{"formula": "α-cristobalite SiO₂(101) with a single-silanol density of 4.9 nm⁻²", "case": "band of the O-H stretch of hydrogen-bonded OH bonded to Si (the higher in wavenumber of 2 such; one mode per cell) at the reacting site after the step O-SiMe3* + SiH(NMe2)3 → O-SiH(NMe2)2* + SiMe3(NMe2) (earlier: SiMe3(NMe2) binds at O-H and loses NMe2 as HNMe2), 1.6 nm² cell", "xc": "rev-vdW-DF2", "remark": "not checked against measurements; the product may have lower forms", "IR intensity per cell from the dynamic dipole normal to the surface [km/mol]": 15}